Zr2Co3Si4 (space group Cmce); r2SCAN+rVV10 (remark: doubtful: it includes the strain energy of another functional's geometry); energy of formation: -0.76 eV per atom
tetragonal AgLaSb2 (space group P4/nmm, no. 129); r²SCAN; energy of formation: -0.86 eV per atom
orthorhombic Al6Nb2Rh3W (space group Cmmm, no. 65); GGA-PBEsol; energy of formation: -0.61 eV per atom
hexagonal Be2Hf (space group P6/mmm, no. 191); r²SCAN; energy of formation: -0.20 eV per atom
triclinic C6Hf5Nb4 (space group P1, no. 1); SCAN+rVV10 (remark: doubtful: it includes the strain energy of another functional's geometry); energy of formation: -0.82 eV per atom
Ti2C (space group Pnma); r2SCAN+D3(BJ)-ATM; energy of formation: -0.78 eV per atom
monoclinic CdCuGaS3 (space group Cm, no. 8); LDA (remark: doubtful: it includes the strain energy of another functional's geometry); energy of formation: -0.63 eV per atom
LiSrHTa2O7 (space group Ama2); SevenNet-l3i5 (machine-learned potential); energy of formation: -2.65 eV per atom
trigonal Ag2As2CaSr (space group P-3m1, no. 164); HSE (remark: doubtful: it includes the strain energy of another functional's geometry); energy of formation: -0.87 eV per atom
monoclinic Mo2S5TeW (space group Cm, no. 8), 2D form, 1 layer; HSE06+D3(BJ) (remark: doubtful: it includes the strain energy of another functional's geometry); energy of formation: -0.75 eV per atom
orthorhombic CuLa2Ni4Pd5 (space group Cmmm, no. 65); GGA-PBEsol; energy of formation: -0.40 eV per atom
hexagonal CuIn3La3Pt2 (space group P-62m, no. 189); r²SCAN; energy of formation: -0.92 eV per atom